Calculated properties

According to PET-MAD-S 1.6 (machine-learned potential), orthorhombic In2AlNAs2 (Imm2, #44) (shear strain of +3.6% between the [001] and [010] directions) has a total energy per atom referenced to zero strain of 3.894 meV per atom and a shearing stress (τ) of 1.576 GPa.

According to PBEsol, vacancy-ordered double perovskite Cs2SnCl6 ((001) biaxial strain, ε∥ = +2.4%, ε⊥ = 0) has a total energy per atom referenced to zero strain of 2.496 meV per atom and an average in-plane stress (tensile positive) of 0.508 GPa.

According to Stillinger-Weber (force field), HgZnTe2 (R3m) (+2% biaxial strain in the (0001) plane) has a total energy per atom referenced to zero strain of 6.516 meV per atom and an average in-plane stress (tensile positive) of 1.666 GPa.

According to PBE+D3, tetragonal LaOF (P4/nmm) (-3.6% uniaxial strain along [110], other dimensions held) has a total energy per atom referenced to zero strain of 13.92 meV per atom and a uniaxial normal stress (compression negative) of -7.790 GPa.

According to PBEsol, ζ′-Au5Sn ((10-10) biaxial strain, ε∥ = +1.6%, ε⊥ = 0) (remark: doubtful) has a total energy per atom referenced to zero strain of 8.209 meV per atom.

According to Stillinger-Weber (force field), tetragonal Hg5S4Te (I-4m2, #119) ((100)-plane biaxial strain: +3%) has a total energy per atom referenced to zero strain of 12.17 meV per atom and an average in-plane stress (tensile positive) of 2.403 GPa.

At the LDA level, wurtzite ZnS (P63mc, #186) (+2.4% [11-20] uniaxial strain, lateral dimensions fixed) shows a total energy per atom referenced to zero strain of 4.507 meV per atom and a uniaxial normal stress (compression negative) of 3.165 GPa.

At the PBE+D3(BJ) level, monoclinic BiSbSTe2 (Cm, #8) ((100)-plane biaxial strain: +1.6%) shows a total energy per atom referenced to zero strain of 3.319 meV per atom and an average in-plane stress (tensile positive) of 1.120 GPa.

According to PET-MAD-S 1.6 (machine-learned potential), tetragonal Sr2AlTaO6 (P4/mmm, #123) (+1% [100] uniaxial strain, lateral dimensions fixed) has a total energy per atom referenced to zero strain of 1.289 meV per atom and a uniaxial normal stress (compression negative) of 3.392 GPa.

According to PET-OMat-S+D3(BJ) (machine-learned potential), trigonal PSe (P-3m1, #164) ([11-20] axis strained uniaxially by +1.5%) has a total energy per atom referenced to zero strain of 0.742 meV per atom and a uniaxial normal stress (compression negative) of 0.863 GPa.

According to rigid-ion Morse (force field), monoclinic SnTi2O6 (C2, #5) ((001)-plane biaxial strain: +1.5%) (remark: doubtful: this method may have relaxed the cell to another structure than the given one) has a total energy per atom referenced to zero strain of 1.806 meV per atom and an average in-plane stress (tensile positive) of 0.939 GPa.

At the PET-OMat-S (machine-learned potential) level, monoclinic Sc2TaNbO8 (P2, #3) (shear strain of +4.5% between the [010] and [100] directions) shows a total energy per atom referenced to zero strain of 4.569 meV per atom and a shearing stress (τ) of 2.745 GPa.

At the rigid-ion Morse (force field) level, akimotoite (MgSiO3) ([0001] axis strained uniaxially by -2%) shows a total energy per atom referenced to zero strain of 3.864 meV per atom and a uniaxial normal stress (compression negative) of -6.715 GPa.

According to MACE-MPA-0 (machine-learned potential), monoclinic Ca2Br3Cl (Pm, #6) ([001] axis strained uniaxially by +1.2%) has a total energy per atom referenced to zero strain of 0.241 meV per atom and a uniaxial normal stress (compression negative) of 0.206 GPa.

According to SevenNet-0 (machine-learned potential), trigonal CdSnSb2 (P3m1, #156) ([0001] axis strained uniaxially by +1%) has a total energy per atom referenced to zero strain of 0.344 meV per atom and a uniaxial normal stress (compression negative) of 0.306 GPa.

At the PBE level, Ge2Sb2Te5 (Cm) (+3% uniaxial strain along [001], other dimensions held) shows a total energy per atom referenced to zero strain of 4.400 meV per atom and a uniaxial normal stress (compression negative) of 1.337 GPa.

At the MS2 level, zinc-blende BeSe ([110] axis strained uniaxially by +1%) shows a total energy per atom referenced to zero strain of 0.688 meV per atom and a uniaxial normal stress (compression negative) of 1.442 GPa.

At the SevenNet-0 (machine-learned potential) level, tetragonal W3MoO12 (P4/mmm, #123) ((001)-plane biaxial strain: +1%) shows a total energy per atom referenced to zero strain of 5.183 meV per atom and an average in-plane stress (tensile positive) of 5.634 GPa.

According to SevenNet-l3i5 (machine-learned potential), In2Ga2SeTe3 (Fmm2) (+1.8% shear strain between [010] and [100]) has a total energy per atom referenced to zero strain of -0.017 meV per atom and a shearing stress (τ) of 0.014 GPa.

According to SevenNet-l3i5 (machine-learned potential), tetragonal Sr2TiRuO6 (P4/mbm, #127) ((001)-plane biaxial strain: +2%) has a total energy per atom referenced to zero strain of 8.157 meV per atom and an average in-plane stress (tensile positive) of 5.249 GPa.

According to Tersoff (force field), Ge7Si3 (R3m) (-1.6% biaxial strain in the (10-10) plane) has a total energy per atom referenced to zero strain of 6.543 meV per atom and an average in-plane stress (tensile positive) of -3.073 GPa.

At the PET-OMAD-S+D3(BJ) (machine-learned potential) level, 3R-WS2 (R3m) (+2.4% shear strain between [1-100] and [0001]) shows a total energy per atom referenced to zero strain of 0.949 meV per atom and a shearing stress (τ) of 0.819 GPa.

According to PBE+D3, orthorhombic In2Ga2SbP3 (Cmm2, #35) (shear strain of +1.8% between the [100] and [010] directions) has a total energy per atom referenced to zero strain of 0.586 meV per atom and a shearing stress (τ) of 0.406 GPa.

At the PET-OMat-S (machine-learned potential) level, orthorhombic FeB (Pnma, #62) ((010)-plane biaxial strain: -2%) shows a total energy per atom referenced to zero strain of 8.351 meV per atom and an average in-plane stress (tensile positive) of -8.113 GPa.

At the PET-OMat-S (machine-learned potential) level, monoclinic Sc4GaN5 (C2/m, #12) ((100)-plane biaxial strain: +1%) shows a total energy per atom referenced to zero strain of 2.838 meV per atom and an average in-plane stress (tensile positive) of 3.941 GPa.

At the PBE level, cubic AlP ([001] axis strained uniaxially by +1.5%) shows a total energy per atom referenced to zero strain of 1.270 meV per atom and a uniaxial normal stress (compression negative) of 1.330 GPa.

According to r2SCAN, SrBaZr2O6 (P4/mmm) (+1.5% uniaxial strain along [100], other dimensions held) has a total energy per atom referenced to zero strain of 2.954 meV per atom and a uniaxial normal stress (compression negative) of 4.587 GPa.

According to PBE+D3, rhombohedral MgZnO2 (R-3m, #166) ((0001)-plane biaxial strain: +1.6%) has a total energy per atom referenced to zero strain of 5.077 meV per atom and an average in-plane stress (tensile positive) of 5.036 GPa.

At the PET-OMAD-S+D3(BJ) (machine-learned potential) level, trigonal HgZnS2 (P3m1, #156) ((10-10)-plane biaxial strain: +0.5%) shows a total energy per atom referenced to zero strain of 0.326 meV per atom and an average in-plane stress (tensile positive) of 0.499 GPa.

At the PET-OMat-S (machine-learned potential) level, Ti2Nb2CoRu3 (Fmmm) (-0.75% biaxial strain in the (100) plane) shows a total energy per atom referenced to zero strain of 1.375 meV per atom and an average in-plane stress (tensile positive) of -1.955 GPa.

At the RPBE level, orthorhombic Ga4P3Sb (Amm2, #38) (+1.5% [100] uniaxial strain, lateral dimensions fixed) shows a total energy per atom referenced to zero strain of 1.932 meV per atom and a uniaxial normal stress (compression negative) of 1.699 GPa.

At the GFN1-xTB (tight binding) level, TiMoS4 (P-6m2) (+1.5% uniaxial strain along [1-100]) (remark: doubtful: it relaxed to a cell whose proportions differ from the given one's by over 8%) shows a total energy per atom referenced to zero strain of 1.515 meV per atom and a uniaxial normal stress (compression negative) of 1.735 GPa.